Calculated properties

Task: estimate the GW (G0W0@PBEsol) result for Sn2GeSi3N8 (Cc, no. 9).
Answer: computed band gap 3.32 eV

Task: estimate the DFT-PBEsol result for neutral V_{Rh} (site 2 of 2) in HfNbRh6 (P4/mmm, no. 123) (32-atom cell, from the pure elements).
Answer: formation energy E_f 2.88 eV